According to HSE06, tetragonal Y2AsN (No. 123) (pressurized to 5 GPa) has a calculated E_g of 0.00 eV.

According to TPSSh, rhombohedral HfBi2MgO6 (No. 146) has a calculated E_g of 3.87 eV.